According to PET-OMat-S (machine-learned potential), a S dopant on a Se site in Y6Te3Se2 (C2/m) (site fraction 1/6) has a substitutional energy of -0.42 eV.
According to DFT (r2SCAN), a C dopant on a N site (next to 2 Nb and 3 Ta) in ordered Ta0.5Nb0.5N (P321) (site fraction 1/18) has a substitutional energy of 1.46 eV.